LDA run on hexagonal LaCO3F [P-62m] finished: calculated band gap = 4.25 eV
HISS run on rutile tungsten dioxide finished: calculated band gap = 0.00 eV
HSE06 run on trigonal LaMn2Sb2 [P-3m1] finished: calculated band gap = 0.00 eV
AM05 run on Ba4ZnAu [P4/mmm] finished: calculated band gap = 0.00 eV
HSE06 run on trigonal Ba2Rh [P-3m1], lattice fixed to that of Ba2Au finished: calculated band gap = 0.00 eV
vdW-DF run on orthorhombic Pb2AlNbO6 [Pmm2] finished: calculated band gap = 1.87 eV
r²SCAN50 run on trigonal Cd6Te5Se [P31m] finished: calculated band gap = 3.61 eV
ωB97X run on CsKCaH4 [I4mm] finished: calculated band gap = 9.05 eV
evGW0@r²SCAN run on SrSbS2Cl [C2/m] finished: calculated band gap = 2.76 eV
HSE06 run on hexagonal yttria [P-3m1], under biaxial strain of +2.4% in the (0001) plane finished: calculated band gap = 5.57 eV [experiment: unstrained Y2O3 (cubic, Ia-3): band gap = 5.6 eV]
evGW@r²SCAN run on monoclinic AgHfNbO5 [C2/c], lattice fixed to that of AgHfVO5 finished: calculated band gap = 4.29 eV
HSE06 run on rhombohedral Ga2Al2PAs3 [R3m] finished: calculated band gap = 2.01 eV